Computed values

Q: What does rev-vdW-DF2 give for an ordered monolayer of the carboxylic acid C19H38O2 (R-COOH → RCOO* + H*, R = octadecyl, H* on a surface anion) on bare (101) surface of anatase TiO2 (coverage 3.45 molecules nm⁻², 2 per surface cell) (remark: not checked against measurements)?
A: The reaction energy per molecule relative to the uncoated surface and gas-phase molecules (negative = favorable) is -2.71 eV and the area-normalized reaction energy with respect to the uncoated substrate and the vapor (negative values favorable) is -9.3 eV/nm².

Q: What does r2SCAN+rVV10 on rev-vdW-DF2 geometries give for an ordered monolayer of the sulfonic acid C4H10O3S (R-SO3H → RSO3* + ½ H2, R = butyl) on pristine Ru(0001) (coverage 3.97 molecules nm⁻², 1 per surface cell) (remark: not checked against measurements)?
A: The reaction energy per molecule relative to the uncoated surface and gas-phase molecules (negative = favorable) is -2.37 eV and the work function of the bare surface is 5.17 eV.

Q: What does r2SCAN+rVV10 on rev-vdW-DF2 geometries give for an ordered monolayer of the thiol C6H5F9S (R-SH → RS* + ½ H2, R = 1H,1H,2H,2H-perfluorohexyl) on pristine Cu(111) (coverage 3.04 molecules nm⁻², 1 per surface cell) (remark: not checked against measurements; without the metal adatoms that real thiolates bind)?
A: The reaction energy per molecule relative to the uncoated surface and gas-phase molecules (negative = favorable) is -1.90 eV.

Q: What does r2SCAN+rVV10 on rev-vdW-DF2 geometries give for an ordered monolayer of the thiol C4H10S (R-SH → RS* + H*, R = butyl, H* on a surface anion) on bare Cu2O(111) (4.84 molecules per nm², 3 per cell) (remark: not checked against measurements; a non-stoichiometric surface may be more stable; the molecules pull a cation off the surface, and may etch it)?
A: The reaction energy per molecule relative to the uncoated surface and gas-phase molecules (negative = favorable) is -2.07 eV.